Computed values

K4PtO4 in C2/m
functional: hybrid DFT (HSE06)
maximum absolute site-projected moment within Pt spheres: 0.72 μB
maximum absolute site-projected moment within O spheres: 0.35 μB